Crystal & Symmetry & System & Functional & Electron affinity [eV] \\
\hline
monoclinic Be$_2$HgS$_6$Zn$_3$ (100) surface & C2, #5 & 5.6 Å thin film & GGA-PBEsol & 4.0 \\
LaAuS2 & C2/m & (010) surface, 11.5 Å film & mTASK & 2.4 \\
monoclinic CrLa$_2$O$_6$ (001) surface & C2/c, #15 & 16.0 Å thin film & HSE & 2.7 \\
monoclinic F$_6$MgMo & C2/m, #12 & 2D slab, 1-layer & HSE03 & 5.6 \\
rhombohedral Br$_3$InSn (10$\bar{1}$0) surface & R$\bar{3}$, #148 & 4.5 Å thin film & HSE12s & 2.7 \\
monoclinic Cd$_3$S$_4$Se$_2$Zn$_3$ (100) surface & C2, #5 & 12.1 Å thin film & r²SCAN & 4.0 \\
tetragonal Hg$_2$STe$_2$Zn (100) surface & I$\bar{4}$m2, #119 & 8.7 Å thin film & mBEEF & 4.6 \\
monoclinic CoI$_3$ & C2/m, #12 & 2D slab, 1-layer & rVV10 & 4.7 \\
monoclinic BeCd$_2$MgTe$_4$ (010) surface & Cm, #8 & 8.8 Å thin film & MS1 & 3.3 \\
orthorhombic Br$_3$K$_2$Tl (001) surface & Immm, #71 & 7.0 Å thin film & GGA-PBEsol & 1.5 \\
Ca3InN3 & P63/m & (0001) surface, 10.0 Å film & HISS+SOC & 2.5 \\
monoclinic ClF$_2$GeRb (010) surface & P2$_1$/m, #11 & 9.0 Å thin film & r2SCAN-L & 2.1 \\
rhombohedral F$_6$HfMn (10$\bar{1}$0) surface & R$\bar{3}$, #148 & 6.7 Å thin film & HSE & 3.0 \\
orthorhombic Cd$_4$S$_5$Zn (100) surface & Imm2, #44 & 8.1 Å thin film & GGA-PBEsol & 4.2 \\
delafossite ScCuO2 & R-3m & (11-20) surface, 8.0 Å film & r²SCAN & 1.7 \\
orthorhombic Br$_5$CsRb$_4$ (100) surface & Immm, #71 & 9.8 Å thin film & SCAN+rVV10 & 1.4 \\